the reaction CH2C* → CH2* + C* on Co/Si-terminated CoSi(100) / harmonic transition-state theory on r²SCAN+rVV10//rev-vdW-DF2 (remark: the same calculation in rev-vdW-DF2 missed its lab check on barriers; the slab's lower magnetic state isn't used) / log10(kf/s⁻¹) at 200 °C -6.7 / log10(kf/s⁻¹) at 300 °C -3.2 / log10(kf/s⁻¹) at 400 °C -0.8
splitting off of C from adsorbed CHCHCHC, leaving adsorbed CHCHCH, on Si-terminated tetragonal MoSi2(112) / harmonic transition-state theory on RPBE//rev-vdW-DF2 / log10(kf/s⁻¹) at 200 °C -7.5 / log10(kf/s⁻¹) at 300 °C -3.9 / log10(kf/s⁻¹) at 400 °C -1.4
splitting of chemisorbed HCHO into adsorbed CH2 and an oxygen adatom on Al-terminated RuAl(100) / harmonic transition-state theory on optB88-vdW//rev-vdW-DF2 (remark: the same calculation in rev-vdW-DF2 missed its lab check on barriers) / log10(kf/s⁻¹) at 200 °C 5.3 / log10(kf/s⁻¹) at 300 °C 6.7 / log10(kf/s⁻¹) at 400 °C 7.7 / log₁₀(k_−1/s⁻¹), reverse step, per site with θ = 1 for each reacting adsorbate, T = 300 °C 1.1 / log10 of the reactive sticking probability at 300 °C 0.0
the reaction CH3CC* → CH2CC* + H* on Si-terminated IrSi(011) (axes b < a < c) / harmonic transition-state theory on RPBE//rev-vdW-DF2 / log10(kf/s⁻¹) at 200 °C 0.3 / log10(kf/s⁻¹) at 300 °C 2.4 / log10(kf/s⁻¹) at 400 °C 4.0 / log₁₀(k_−1/s⁻¹), reverse step, per site with θ = 1 for each reacting adsorbate, T = 300 °C 5.8
reaction Ru(C2H5)Cp(CO)* → Ru(C2H5)(CO)* + (Cp)* on Ru(10-15) / harmonic transition-state theory on r²SCAN+rVV10//rev-vdW-DF2 (remark: the same calculation in rev-vdW-DF2 missed its lab check on barriers; the barrier may be too low, as DFT didn't follow the whole path; the barrier may be far too high, as the path may not begin at the reactant's lowest pose) / log10(kf/s⁻¹) at 200 °C 7.2 / log10(kf/s⁻¹) at 300 °C 8.2 / log10(kf/s⁻¹) at 400 °C 8.9 / log₁₀(k_−1/s⁻¹), reverse step, per site with θ = 1 for each reacting adsorbate, T = 300 °C 3.9
reaction Zn(iPr-amd)* → Zn* + iPr-amd* on Co(0001), iPr-amd: N,N'-diisopropylacetamidinate / harmonic transition-state theory on rev-vdW-DF2 (remark: this method missed its lab check on barriers) / log10(kf/s⁻¹) at 200 °C 8.2 / log10(kf/s⁻¹) at 300 °C 8.8 / log10(kf/s⁻¹) at 400 °C 9.3 / log₁₀(k_−1/s⁻¹), reverse step, per site with θ = 1 for each reacting adsorbate, T = 300 °C 6.5
Ti(NH2)F2* + H* → Ti(NH2)F* + HF* step on the (100) surface of TiN with mixed N/Ti termination / harmonic transition-state theory on rev-vdW-DF2 (remark: this method missed its lab check on barriers; freeing the products takes more than this barrier; a reactant or product has no intact minimum) / lg(kf/s⁻¹) at 200 °C, site-normalised, unit coverages -4.5 / lg(kf/s⁻¹) at 300 °C, site-normalised, unit coverages -1.5 / lg(kf/s⁻¹) at 400 °C, site-normalised, unit coverages 0.6
the reaction Ir(PF3)2* → Ir(PF3)* + PF3* on Al/Ir-terminated IrAl(110) / harmonic transition-state theory on RPBE//rev-vdW-DF2 (remark: an earlier saddle may be higher) / log10(kf/s⁻¹) at 200 °C -0.9 / log10(kf/s⁻¹) at 300 °C 1.4 / log10(kf/s⁻¹) at 400 °C 3.1 / log₁₀(k_−1/s⁻¹), reverse step, per site with θ = 1 for each reacting adsorbate, T = 300 °C 1.9
the reaction NiO(CH2CHCH2)* → NiO* + CH2CHCH2* on Ni(111) / harmonic transition-state theory on r²SCAN+rVV10//rev-vdW-DF2 (remark: the same calculation in rev-vdW-DF2 missed its lab check on barriers) / log10(kf/s⁻¹) at 200 °C 4.4 / log10(kf/s⁻¹) at 300 °C 6.0 / log10(kf/s⁻¹) at 400 °C 7.1 / log₁₀(k_−1/s⁻¹), reverse step, per site with θ = 1 for each reacting adsorbate, T = 300 °C 9.1
loss of one O atom from adsorbed HCOOH to the Cu(111) surface, leaving CHOH* and O* / harmonic transition-state theory on r²SCAN+rVV10//rev-vdW-DF2 (remark: the same calculation in rev-vdW-DF2 missed its lab check on barriers) / log10(kf/s⁻¹) at 200 °C -6.6 / log10(kf/s⁻¹) at 300 °C -3.4 / log10(kf/s⁻¹) at 400 °C -1.2 / log₁₀(k_−1/s⁻¹), reverse step, per site with θ = 1 for each reacting adsorbate, T = 300 °C 9.5 / log10 of the reactive sticking probability at 300 °C -14.2
Mo(NH3)Br2* dissociation to MoBr2* + NH3* on β-Mo2N(001) (Mo/N termination) / harmonic transition-state theory on r²SCAN+rVV10//rev-vdW-DF2 (remark: the same calculation in rev-vdW-DF2 missed its lab check on barriers) / log10(kf/s⁻¹) at 200 °C 4.3 / log10(kf/s⁻¹) at 300 °C 5.9 / log10(kf/s⁻¹) at 400 °C 7.0
dissociation of adsorbed cyclo[CH2CH2CH2CH2CH2CH] into cyclo[CH2CH2CH2CH2CHCH]* and H* on Rh(111) / harmonic transition-state theory on rev-vdW-DF2 (remark: this method missed its lab check on barriers) / log10(kf/s⁻¹) at 200 °C 8.1 / log10(kf/s⁻¹) at 300 °C 9.0 / log10(kf/s⁻¹) at 400 °C 9.6 / log₁₀(k_−1/s⁻¹), reverse step, per site with θ = 1 for each reacting adsorbate, T = 300 °C 5.0